{"formula": "TiOsFeAl", "sg": "F-43m", "case": "+3.6% biaxial strain in the (001) plane", "xc": "DFT (PBEsol)", "theoretical bandgap energy [eV]": 0.00}
{"formula": "SrYMg4Pt2", "sg": "No. 38", "case": "uniaxial [100] strain of +2%", "xc": "WC", "theoretical bandgap energy [eV]": 0.00}
{"formula": "Zr3Pd4In2", "sg": "No. 164", "case": "at a pressure of 3 GPa", "xc": "HISS", "theoretical bandgap energy [eV]": 0.00}
{"formula": "YTaIr2Sb2", "sg": "No. 31", "xc": "r²SCAN0", "theoretical bandgap energy [eV]": 2.35}
{"formula": "Y2Ni4AlGe3", "sg": "No. 115", "case": "uniaxial [100] strain of +3%", "xc": "HISS", "theoretical bandgap energy [eV]": 0.00}
{"formula": "ordered In0.75Al0.25As", "sg": "No. 166", "case": "in the In3AlP4 lattice", "xc": "MS-B86bl", "theoretical bandgap energy [eV]": 0.00}
{"formula": "inverse perovskite Sc3InN", "xc": "HSEsol", "theoretical bandgap energy [eV]": 0.00}
{"formula": "ordered Au3In0.5Al0.5", "sg": "No. 123", "xc": "DFT-LDA", "theoretical bandgap energy [eV]": 0.00}